Fm-3m Li2Se(110) on Pnma CaZrO3(010) was studied in r²SCAN+rVV10 with HSE06 band edges, where its VBO (Li$_2$Se − CaZrO$_3$) equals 2.25 eV and its CBO (Li$_2$Se − CaZrO$_3$) equals 0.30 eV. Within r²SCAN+rVV10 with HSE06 band edges, InGaP$_2$(100) [zincblende (110)] on a cubic zirconia(110) substrate is found to have a VBO (InGaP$_2$ − ZrO$_2$) of 3.24 eV and a CBO (InGaP$_2$ − ZrO$_2$) of 0.02 eV. Within r²SCAN+rVV10 with HSE06 band edges, lanthanum oxyorthosilicate (010) on an yttrium oxyorthogermanate (20$\bar{1}$) substrate is found to have a VBO (La$_2$SiO$_5$ − Y$_2$GeO$_5$) of 0.46 eV and a CBO (La$_2$SiO$_5$ − Y$_2$GeO$_5$) of 0.84 eV. Within r²SCAN+rVV10 with HSE06 band edges, F-43m ZnSe(110) on F-43m CdTe(110) is found to have a VBO (ZnSe − CdTe) of -0.47 eV and a CBO (ZnSe − CdTe) of 0.58 eV. In the lab, the interface of ZnSe with CdTe shows a valence band offset of 0.2 eV (in size, (100) face, ZnSe on CdTe(100), photoemission) and a conduction band offset of 0.96 eV (in size, (100) face, ZnSe on CdTe(100), photoemission).